{"compound": "a Ge dangling bond (backed by three Si) with added OH near the interface of SiO2 on relaxed Si0.75Ge0.25(001)", "system": "0.6 Å into the Si0.75Ge0.25 from interface 2", "method": "r2SCAN meta-GGA", "remark": "one site in one model; shallow levels aren't counted; a lower structure may be missing", "stable charge across the gap of Si0.75Ge0.25 [e]": 0.00}